Calculated properties

At the PW91 level, Nb₂Mo₄Co₇ (space group R3m, No. 160) (remark: doubtful: it includes the strain energy of another functional's geometry) shows a ΔE_f of -0.06 eV atom⁻¹.
According to RPBE, Pt₂CoNi (space group P2/m, No. 10) has a total magnetic moment per atom of 0.81 μB/atom.
At the PBE level, HfCoNi₂Si₄ (space group Pm, No. 6) (remark: doubtful: it includes the strain energy of another functional's geometry) shows a ΔE_f of -0.43 eV atom⁻¹.
According to PBEsol, Cs₂PdI₆ (space group I4/mmm, No. 139) (biaxial ε_∥ = -1%, (001) plane) has a strain energy E_s of 0.903 meV atom⁻¹ and a half-trace of the in-plane stress tensor (compression negative) of -0.367 GPa.